Simulation summary

[r2SCAN] Sr2Mg2Ge3 (Cmcm): density ρ = 4.31 g/cm^3, energy relative to competing phases = 33 meV per atom, cohesive energy E_c = 3.22 eV/atom, D(E_F) = 0.22 per eV per atom
[r²SCAN+U] Lu2Cu3FeO6 (C2/m): density ρ = 7.12 g/cm^3, energy relative to competing phases = 48 meV per atom
[r2SCAN] Pd5TlAs (P4/mmm): density ρ = 11.65 g/cm^3, energy relative to competing phases = -57 meV per atom, cohesive energy E_c = 4.01 eV/atom, D(E_F) = 0.15 per eV per atom
[r²SCAN+U] BaNi2F6 (P-31m): density ρ = 4.48 g/cm^3, energy relative to competing phases = 28 meV per atom
[r2SCAN] Cs5AlO4 (C2/c): density ρ = 4.67 g/cm^3, energy relative to competing phases = 56 meV per atom, cohesive energy E_c = 3.59 eV/atom
[r²SCAN+rVV10] Cu3InS4 (I-42m): density ρ = 4.76 g/cm^3, energy relative to competing phases = 4 meV per atom, cohesive energy E_c = 3.88 eV/atom, D(E_F) = 0.71 per eV per atom
[r²SCAN+rVV10] Mg19BeSe19S (R3m): density ρ = 4.15 g/cm^3, energy relative to competing phases = 28 meV per atom, cohesive energy E_c = 3.75 eV/atom
[PBEsol] ScTe3 (Cmcm): density ρ = 6.50 g/cm^3, energy relative to competing phases = 32 meV per atom, D(E_F) = 0.31 per eV per atom